First-principles data

## gas-phase reaction [InH2(NH2)]2 → 2 InH2(NH2)
PBE0-D3(BJ) results
remark: not checked against measurements
ΔH_diss(298 K): 204.8 kJ/mol
reaction entropy change at 298 K, 1 bar: 197 J/(mol K)

## the gas-phase reaction [AlH2(SH)]2 → 2 AlH2(SH)
ωB97M-V//PBE0-D3(BJ) results
remark: not checked against measurements
ΔH_diss(298 K): 154.6 kJ/mol
reaction Gibbs energy, Δ_rG, at T = 298 K and p = 1 bar: 100 kJ/mol
reaction Gibbs energy, Δ_rG, at T = 500 K and p = 1 bar: 63 kJ/mol
reaction Gibbs energy, Δ_rG, at T = 700 K and p = 1 bar: 27 kJ/mol

## gas-phase reaction [Ge(NH2)2]2 → 2 Ge(NH2)2
r2SCAN-D4//PBE0-D3(BJ) results
remark: not checked against measurements
ΔH_diss(298 K): 79.9 kJ/mol

## gas-phase reaction Nb2I10 → 2 NbI5
ωB97M-V//PBE0-D3(BJ) results
remark: not checked against measurements
dissociation enthalpy ΔH_diss at 298 K: 63.8 kJ/mol

## gas-phase reaction [Li(NH2)]2 → 2 Li(NH2)
ωB97M-V//PBE0-D3(BJ) results
remark: not checked against measurements
ΔH_diss(298 K): 253.5 kJ/mol
reaction Gibbs energy, Δ_rG, at T = 298 K and p = 1 bar: 206 kJ/mol
reaction Gibbs energy, Δ_rG, at T = 500 K and p = 1 bar: 174 kJ/mol
reaction Gibbs energy, Δ_rG, at T = 700 K and p = 1 bar: 143 kJ/mol

## the gas-phase reaction [InMe2I]2 → 2 InMe2I
PBE0-D3(BJ) results
ΔH_diss(298 K): 114.8 kJ/mol
reaction entropy change at 298 K, 1 bar: 182 J/(mol K)

## gas-phase reaction [ZnCl2]2 → 2 ZnCl2
PBE0-D3(BJ) results
remark: not checked against measurements
ΔH_diss(298 K): 87.0 kJ/mol
reaction entropy change at 298 K, 1 bar: 132 J/(mol K)

## the gas-phase reaction [AlCl2(OiPr)]2 → 2 AlCl2(OiPr)
r2SCAN-D4//PBE0-D3(BJ) results
remark: not checked against measurements
ΔH_diss(298 K): 307.2 kJ/mol

## gas-phase reaction [Ta(NH2)5]2 → 2 Ta(NH2)5
r2SCAN-D4//PBE0-D3(BJ) results
remark: not checked against measurements
ΔH_diss(298 K): 122.4 kJ/mol

## gas-phase reaction [BMe2Et]2 → 2 BMe2Et
PBE0-D3(BJ) results
remark: not checked against measurements; the dimer is a loose pair
ΔH_diss(298 K): 11.2 kJ/mol
reaction entropy change at 298 K, 1 bar: 153 J/(mol K)

## the gas-phase reaction [W(OH)5]2 → 2 W(OH)5
ωB97M(2)//PBE0-D3(BJ) results
remark: not checked against measurements; a ground state's spin is unsure
ΔH_diss(298 K): 116.6 kJ/mol

## the gas-phase reaction [WEt5]2 → 2 WEt5
r2SCAN-D4//PBE0-D3(BJ) results
remark: not checked against measurements; a ground state's spin is unsure; the dimer is a loose pair
ΔH_diss(298 K): 20.5 kJ/mol